Computed values

Calculations on isopropoxodimethylaluminium adsorbed on a full inhibitor layer of acetic acid (bound by AcOH + OH* → C2H3O2* + H2O; 3.4 per nm²) on non-crystalline SiO2 with 4.1 surface OH groups per square nanometer (lateral cell area: 1.45 nm²) with HSE06-D3(BJ)//r2SCAN+rVV10 (remark: not checked against measurements; one patch of a glass that a learned potential made; the slab has a lower form) yield a molecular adsorption energy, E(surface + molecule) − E(surface) − E(molecule) of -1.44 eV.